| Formula | Symmetry | Case | Method | Remark | Result |
|---|---|---|---|---|---|
| non-crystalline Ga-Zn oxide of metal composition Ga:Zn = 1:1 | - | O atom (of a hydroxyl; neighbours Zn at 1.96 Å (which has 4 O), Zn at 2.04 Å (4 O), Zn at 2.12 Å (4 O); H at 0.979 Å; 0.98 Å from the defect) at interstitial H (charge +1; as a hydroxyl; nearest metals Zn at 2.4 Å, Zn at 2.4 Å, Zn at 2.6 Å, Ga at 2.7 Å and Zn at 2.7 Å) | HSE06 on r²SCAN geometries | such values missed their lab check; a learned potential made the glass; includes a lasting rearrangement of the glass | quadrupole coupling C_Q of ¹⁷O -5.37 MHz; field-gradient asymmetry η 0.88 |
| the aqueous cleavage of the Si-N bond of Si(OSiH3)2(NH2)-NHSiH3 (a cluster model of silicon oxynitride) by F⁻ with NH4⁺ | - | 3 further explicit waters, etchant at 1 mol/L, its parts already together, associative path | ωB97M-V/SMD//B3LYP-D4 | this method missed its lab check | Gibbs energy of the reactant complex relative to the separated reactants (25 °C) 29.2 kJ/mol; Gibbs energy of the first transition state relative to the separated reactants (Si-F forms, 25 °C) 38.0 kJ/mol; Gibbs energy of the first intermediate relative to the separated reactants (adduct, 25 °C) 19.8 kJ/mol; Gibbs energy of the second transition state relative to the separated reactants (H transfer, 25 °C) 24.2 kJ/mol; Gibbs energy of the second intermediate relative to the separated reactants (adduct, 25 °C) 3.2 kJ/mol; Gibbs energy of the third transition state relative to the separated reactants (Si-O forms, 25 °C) 36.6 kJ/mol |
| tantalum(III) nitride | P-6m2 | Sb solute, Δμ$_i$ ≤ 0 and vacancy E$_f$ ≥ 0 as the only bounds on the rich limits, no limits from other compounds | r2SCAN | not checked against measurements | equilibrium activation energy of diffusion as an interstitial, from its most stable site (Ta-rich) 13.77 eV; equilibrium activation energy of diffusion as an interstitial, from its most stable site (N-rich) 16.42 eV |
| Ni at the Σ9 (221)[1-10] symmetric tilt grain boundary in bcc Mo | - | substituting for Mo, 1.12 solute atoms per nm² | LAK + Landauer transport | the same calculation in r2SCAN missed its lab check on pure metals' clean boundaries; may not be converged | specific resistance added to the clean boundary's -0.056 fΩ m²; specific resistance 0.889 fΩ m²; mean electron reflection probability 50.6 %; Landauer conductance per area 0.5691 ×10¹⁵ S/m² |